Computed values

With SevenNet-l3i5 (machine-learned potential), we obtain for the barium lanthanum oxide Ba3LaO4 [I4/mmm] (remark: without LO-TO splitting) a highest-frequency Γ mode without LO–TO splitting of 313 cm⁻¹.
Calculations on Zr6AuAg intermetallic [I4/mmm] with PET-OMat-S (machine-learned potential) (remark: without LO-TO splitting) yield a highest-frequency Γ mode without LO–TO splitting of 205 cm⁻¹.
Calculations on Ni3Pd3Ge2Si [P-62m] with SevenNet-0 (machine-learned potential) (remark: doubtful: it relaxed to a cell whose proportions differ from the given one's by over 8%; without LO-TO splitting) yield a highest-frequency Γ mode without LO–TO splitting of 287 cm⁻¹.
Calculations on V3Cr4 intermetallic [R3m] with GGA-PBEsol (remark: without LO-TO splitting) yield a highest-frequency Γ mode without LO–TO splitting of 330 cm⁻¹.
With GGA-PBEsol, we obtain for SrMgPd2 [R-3m] (remark: without LO-TO splitting) a highest-frequency Γ mode without LO–TO splitting of 295 cm⁻¹.
With PET-OMat-S (machine-learned potential), we obtain for IrPd2Zn5 [I4/mmm] (remark: without LO-TO splitting) a highest-frequency Γ mode without LO–TO splitting of 210 cm⁻¹.
With GGA-PBEsol, we obtain for Ti4GaSn intermetallic [P-6m2] (remark: without LO-TO splitting) a highest-frequency Γ mode without LO–TO splitting of 314 cm⁻¹.
With PET-MAD-S 1.6 (machine-learned potential), we obtain for the titanium tungsten nitride TiWN [I41md] (remark: without LO-TO splitting) a highest-frequency Γ mode without LO–TO splitting of 626 cm⁻¹.
Calculations on potassium hexafluoroplatinate(V) (KPtF6) [R-3] with SevenNet-0 (machine-learned potential) (remark: without LO-TO splitting) yield a highest-frequency Γ mode without LO–TO splitting of 578 cm⁻¹.
Calculations on ZrPd5Zn4 intermetallic [P4/mmm] with GGA-PBEsol (remark: without LO-TO splitting) yield a highest-frequency Γ mode without LO–TO splitting of 203 cm⁻¹.
Calculations on CrAsTe [P213] with PET-OMat-S (machine-learned potential) (remark: without LO-TO splitting) yield a highest-frequency Γ mode without LO–TO splitting of 239 cm⁻¹.
With GGA-PBEsol, we obtain for Pd2SeS3 [P21] (remark: without LO-TO splitting) a highest-frequency Γ mode without LO–TO splitting of 458 cm⁻¹.
With PET-OMat-S (machine-learned potential), we obtain for NiAu6Cu5 [Immm] (remark: without LO-TO splitting) a highest-frequency Γ mode without LO–TO splitting of 196 cm⁻¹.
Calculations on IrCo2Ni [P-6m2] with GGA-PBEsol (remark: without LO-TO splitting) yield a highest-frequency Γ mode without LO–TO splitting of 298 cm⁻¹.
Calculations on SrCaSn [F-43m] with GGA-PBEsol (remark: without LO-TO splitting) yield a highest-frequency Γ mode without LO–TO splitting of 147 cm⁻¹.
Calculations on Zr3NbPd2 intermetallic [P4/mmm] with GGA-PBEsol (remark: without LO-TO splitting) yield a highest-frequency Γ mode without LO–TO splitting of 213 cm⁻¹.
Calculations on barium metatantalate (BaTa2O6) [P-31m] with GGA-PBEsol (remark: without LO-TO splitting) yield a highest-frequency Γ mode without LO–TO splitting of 759 cm⁻¹.
Calculations on MnIr4 intermetallic [I4/m] with GGA-PBEsol (remark: not the ground state; without LO-TO splitting) yield a highest-frequency Γ mode without LO–TO splitting of 231 cm⁻¹.
Calculations on the iridium nickel boride IrNi3B2 [C2/m] with GGA-PBEsol (remark: without LO-TO splitting) yield a highest-frequency Γ mode without LO–TO splitting of 579 cm⁻¹.
With PET-MAD-S 1.6 (machine-learned potential), we obtain for W3B2 [P4/mbm] (remark: without LO-TO splitting) a highest-frequency Γ mode without LO–TO splitting of 575 cm⁻¹.
Calculations on PdAu4Ag3 intermetallic [I4/mmm] with EAM (force field) (remark: without LO-TO splitting) yield a highest-frequency Γ mode without LO–TO splitting of 166 cm⁻¹.
With GGA-PBEsol, we obtain for InHf4C2As [P-6m2] (remark: without LO-TO splitting) a highest-frequency Γ mode without LO–TO splitting of 589 cm⁻¹.
With GGA-PBEsol, we obtain for Hf2ZrNbN4 [P-6m2] (remark: without LO-TO splitting) a highest-frequency Γ mode without LO–TO splitting of 656 cm⁻¹.
Calculations on the zirconium aluminum nitride Zr6AlN [R-3] with GGA-PBEsol (remark: without LO-TO splitting) yield a highest-frequency Γ mode without LO–TO splitting of 540 cm⁻¹.
Calculations on Sn3GeS4Se4 [Pm] with rVV10 (remark: without LO-TO splitting) yield a highest-frequency Γ mode without LO–TO splitting of 297 cm⁻¹.
Calculations on Co3CuAl2 intermetallic [P4mm] with GGA-PBEsol (remark: without LO-TO splitting) yield a highest-frequency Γ mode without LO–TO splitting of 351 cm⁻¹.
With PET-MAD-S 1.6+D3(BJ) (machine-learned potential), we obtain for Mo3S3SeTe2 [Cm] (remark: without LO-TO splitting) a highest-frequency Γ mode without LO–TO splitting of 401 cm⁻¹.
Calculations on Nb8Au [I4/mmm] with GGA-PBEsol (remark: without LO-TO splitting) yield a highest-frequency Γ mode without LO–TO splitting of 235 cm⁻¹.
Calculations on Ga2SSeTe [Cm] with GGA-PBEsol (remark: without LO-TO splitting) yield a highest-frequency Γ mode without LO–TO splitting of 319 cm⁻¹.
Calculations on Fe2IrAl3 intermetallic [P4/mmm] with GGA-PBEsol (remark: without LO-TO splitting) yield a highest-frequency Γ mode without LO–TO splitting of 400 cm⁻¹.
Calculations on InZnAsSe [R3m] with PET-MAD-S 1.6+D3(BJ) (machine-learned potential) (remark: without LO-TO splitting) yield a highest-frequency Γ mode without LO–TO splitting of 237 cm⁻¹.
With GGA-PBEsol, we obtain for TaNb4Se2S2 [C2/m] (remark: without LO-TO splitting) a highest-frequency Γ mode without LO–TO splitting of 362 cm⁻¹.